DFT results

Formula; Symmetry; System; Theory; Remark; Electrical resistivity in the T → 0 limit [μΩ cm]; ρ_res/c (c = defect concentration) [μΩ cm per % of sites]
Mo; Im-3m, No. 229; silicon atoms randomly occupying molybdenum lattice sites, 12.0 defects per 100 lattice sites, static lattice, directionally averaged; PBEsol + Kubo-Greenwood; not checked against measurements; 87.6; 7.3
MoSi2; I4/mmm, No. 139; phosphorus atoms randomly occupying silicon lattice sites, concentration 18% on the silicon sublattice, 12.2 per 100 sites overall, frozen ions, orientationally averaged; LDA + Kubo-Greenwood on PBEsol geometries; "not checked against measurements; over 15% unsure, as the sampled cells differ; the extrapolation to zero broadening is over 20% unsure; the host has few or slow carriers, so it may be off severalfold"; 28.0; 2.3
TiSi2; Fddd; randomly placed Ge atoms on Si sites, 6.2 per 100 lattice sites, or 9% of the Si sites, atoms at rest, averaged over directions; LDA + Kubo-Greenwood on PBEsol geometries; "not checked against measurements; the extrapolation to zero broadening is over 20% unsure; unreliable and perhaps mostly an artifact, as the method gives even the perfect crystal a sizable resistivity"; 3.2; 0.52
NiSi; Pnma, No. 62; germanium atoms randomly occupying silicon lattice sites, concentration 24% on the silicon sublattice, 12.0 per 100 sites overall, frozen ions, orientationally averaged; r²SCAN + Kubo-Greenwood on PBEsol geometries; "not checked against measurements; the extrapolation to zero broadening is over 20% unsure; may be somewhat high, as the method gives the perfect crystal a resistivity too"; 4.9; 0.41